Calculated properties

formula  space group  functional  net magnetic moment μ [Bohr magnetons per atom]
CsKNaSb  P-3m1  HSEsol  0.0
Bi2PbIn  P-6m2  r2SCAN  0.0
AgNiF3  Cmmm  r2SCAN+U  0.0
NiMgTl2Cl6  P4/mmm  r2SCAN+rVV10  0.0